Simulation summary

DFT (r2SCAN) gives CaMg2Pd9 (P4/mmm) an abs. cross section per particle volume (small sphere in water, 400–700 nm) of 18 μm²/μm³ and an abs. cross section per particle volume (small sphere in water, 700–1350 nm) of 5.8 μm²/μm³.
DFT (r2SCAN) predicts that ScMgGe (P-62m) has an abs. cross section per particle volume (small sphere in water, 400–700 nm) of 9.6 μm²/μm³ and an abs. cross section per particle volume (small sphere in water, 700–1350 nm) of 4.7 μm²/μm³.
DFT (r2SCAN) gives MgRhCu2 (I-4m2) an abs. cross section per particle volume (small sphere in water, 400–700 nm) of 17 μm²/μm³ and an abs. cross section per particle volume (small sphere in water, 700–1350 nm) of 6.0 μm²/μm³.
DFT (r2SCAN) predicts that Zr4CoBi (P21/m) has an abs. cross section per particle volume (small sphere in water, 400–700 nm) of 12 μm²/μm³ and an abs. cross section per particle volume (small sphere in water, 700–1350 nm) of 4.4 μm²/μm³.
DFT (r2SCAN) predicts that Ca2Au3Zn4Ge (P-4m2) has an abs. cross section per particle volume (small sphere in water, 400–700 nm) of 20 μm²/μm³ and an abs. cross section per particle volume (small sphere in water, 700–1350 nm) of 3.9 μm²/μm³.
DFT (r2SCAN) predicts that Gd2Pd6Si (R-3m) has an abs. cross section per particle volume (small sphere in water, 400–700 nm) of 16 μm²/μm³ and an abs. cross section per particle volume (small sphere in water, 700–1350 nm) of 6.3 μm²/μm³.
DFT (r2SCAN) gives CrFe3 (Fm-3m) an abs. cross section per particle volume (small sphere in water, 400–700 nm) of 9.7 μm²/μm³ and an abs. cross section per particle volume (small sphere in water, 700–1350 nm) of 4.2 μm²/μm³.
r²SCAN+rVV10 gives Ba3Pd2Sb4 (C2/m) an abs. cross section per particle volume (small sphere in water, 400–700 nm) of 17 μm²/μm³ and an abs. cross section per particle volume (small sphere in water, 700–1350 nm) of 6.3 μm²/μm³.
DFT (r2SCAN) gives ZrCu5 (P6/mmm) an abs. cross section per particle volume (small sphere in water, 400–700 nm) of 18 μm²/μm³ and an abs. cross section per particle volume (small sphere in water, 700–1350 nm) of 4.4 μm²/μm³.
DFT (r2SCAN) gives ZrTi2NiIr2Al3 (Amm2) an abs. cross section per particle volume (small sphere in water, 400–700 nm) of 11 μm²/μm³ and an abs. cross section per particle volume (small sphere in water, 700–1350 nm) of 3.0 μm²/μm³.
DFT (r2SCAN) predicts that Pd6CuTe (C2/m) has an abs. cross section per particle volume (small sphere in water, 400–700 nm) of 18 μm²/μm³ and an abs. cross section per particle volume (small sphere in water, 700–1350 nm) of 4.0 μm²/μm³.
r²SCAN+rVV10 predicts that NiAsTe4 (P2/m) has an abs. cross section per particle volume (small sphere in water, 400–700 nm) of 13 μm²/μm³ and an abs. cross section per particle volume (small sphere in water, 700–1350 nm) of 4.8 μm²/μm³.